Task: estimate the DD-r2SCAN result for the complex formed by calcium on the hafnium site and a hydrogen interstitial in monoclinic HfO₂ (most stable geometry for each charge state) (remark: the pair may not be bound; not checked against measurements).
Answer: relaxation volume (charge -3, Fermi level at the valence band top) 15.1 Å³, relaxation volume (charge -3, Fermi level at the conduction band bottom) 11.4 Å³, slope of the formation energy with tensile biaxial strain in the (001) plane (charge -3, Fermi level at the valence band top) -247 meV/% and slope of the formation energy with tensile strain under uniaxial stress along [100] (charge -3, Fermi level at the valence band top) -204 meV/%

Task: estimate the HSE06 result for a manganese interstitial in hafnon (HfSiO₄) (in the lowest-energy configuration along its migration path) (remark: not checked against measurements).
Answer: relaxation volume (charge +3, Fermi level at the valence band top) 11.6 Å³ and relaxation volume (charge +3, Fermi level at the conduction band bottom) 23.5 Å³

Q: What does r²SCAN give for the complex formed by phosphorus on the carbon site and vanadium on the silicon site in 4H-SiC (most stable geometry for each charge state) (remark: not checked against measurements)?
A: The relaxation volume (charge +2, Fermi level at the valence band top) is 12.1 Å³, the relaxation volume (charge +2, Fermi level at the conduction band bottom) is 12.8 Å³, the slope of the formation energy with tensile biaxial strain in the (001) plane (charge +2, Fermi level at the valence band top) is -518 meV/% and the slope of the formation energy with tensile strain under uniaxial stress along [100] (charge +2, Fermi level at the valence band top) is -207 meV/%.

Task: estimate the HSE06 result for the complex formed by boron on the magnesium site and scandium on the magnesium site in rocksalt MgO (most stable geometry for each charge state) (remark: not checked against measurements).
Answer: relaxation volume (charge +1, Fermi level at the valence band top) 5.8 Å³ and relaxation volume (charge +1, Fermi level at the conduction band bottom) 16.1 Å³

Task: estimate the HSE06 result for Ge on Al's site next to Zn on Al's site in wurtzite AlN in P63mc (in its lowest form at each charge) (remark: not checked against measurements).
Answer: relaxation volume (charge +1, Fermi level at the valence band top) 4.6 Å³, relaxation volume (charge +1, Fermi level at the conduction band bottom) 11.6 Å³, slope of the formation energy with tensile biaxial strain in the (001) plane (charge +1, Fermi level at the valence band top) -29 meV/%, slope of the formation energy with tensile strain under uniaxial stress along [100] (charge +1, Fermi level at the valence band top, minimum over orientations) -13 meV/% and slope of the formation energy with tensile strain under uniaxial stress along [100] (charge +1, Fermi level at the valence band top, maximum over orientations) -8 meV/%

Q: What does r²SCAN give for iron on the aluminum site in rhombohedral LaAlO₃ (most stable geometry for each charge state) (remark: rough, as the host's stress is far from linear; not checked against measurements)?
A: The relaxation volume (charge -1, Fermi level at the valence band top) is 10.4 Å³ and the relaxation volume (charge -1, Fermi level at the conduction band bottom) is 11.3 Å³.

Task: estimate the r²SCAN result for the bound Br–vacancy pair, with the vacancy on the Al site, in TiAlN₂ in I4₁/amd, no. 141 (nearest neighbours of Br: 6 N, 3 Ti, 1 Al, one Ti displaced from its lattice site to an Al site) (remark: rough, from a coarse k-mesh).
Answer: relaxation volume 15.9 Å³

Q: What does DD-r2SCAN give for the complex formed by a gold substitutional and a nitrogen substitutional in diamond cubic Si (most stable geometry for each charge state) (remark: the spin is unsure)?
A: The relaxation volume (charge 0) is -17.8 Å³, the slope of the formation energy with tensile biaxial strain in the (001) plane (charge 0) is 139 meV/%, the slope of the formation energy with tensile strain under uniaxial stress along [110] (charge 0, minimum over orientations) is 15 meV/% and the slope of the formation energy with tensile strain under uniaxial stress along [110] (charge 0, maximum over orientations) is 115 meV/%.

Task: estimate the HSEsol result for the complex formed by aluminum on the silicon site and fluorine on the oxygen site in alpha-quartz SiO₂ in P3₂21, no. 154 (most stable geometry for each charge state) (remark: not checked against measurements).
Answer: relaxation volume (charge +1, Fermi level at the valence band top) 9.8 Å³ and relaxation volume (charge +1, Fermi level at the conduction band bottom) 26.5 Å³

Q: What does r²SCAN give for the complex formed by calcium on the yttrium site and a missing yttrium atom in C-type Y₂O₃ (in the lowest-energy configuration along its migration path) (remark: the pair may not be bound; a rival form or path lies close; an unsure charge correction; not checked against measurements)?
A: The relaxation volume (charge -4, Fermi level at the valence band top) is 18.9 Å³ and the relaxation volume (charge -4, Fermi level at the conduction band bottom) is 1.4 Å³.

Q: What does r²SCAN give for Ga on In's site next to a vacancy of O in bixbyite In2O3 in Ia-3 (in its lowest form at each charge) (remark: not checked against measurements)?
A: The relaxation volume (charge +2, Fermi level at the valence band top) is -4.7 Å³, the relaxation volume (charge +2, Fermi level at the conduction band bottom) is 6.1 Å³, the slope of the formation energy with tensile biaxial strain in the (001) plane (charge +2, Fermi level at the valence band top, minimum over orientations) is 47 meV/%, the slope of the formation energy with tensile biaxial strain in the (001) plane (charge +2, Fermi level at the valence band top, maximum over orientations) is 52 meV/%, the slope of the formation energy with tensile strain under uniaxial stress along [110] (charge +2, Fermi level at the valence band top, minimum over orientations) is -5 meV/% and the slope of the formation energy with tensile strain under uniaxial stress along [110] (charge +2, Fermi level at the valence band top, maximum over orientations) is 40 meV/%.

Q: What does HSE06 give for the complex formed by a beryllium substitutional and a silicon substitutional in cubic diamond (C) (most stable geometry for each charge state)?
A: The relaxation volume (charge 0) is 8.6 Å³, the slope of the formation energy with tensile biaxial strain in the (001) plane (charge 0) is -442 meV/%, the slope of the formation energy with tensile strain under uniaxial stress along [110] (charge 0, minimum over orientations) is -346 meV/% and the slope of the formation energy with tensile strain under uniaxial stress along [110] (charge 0, maximum over orientations) is -91 meV/%.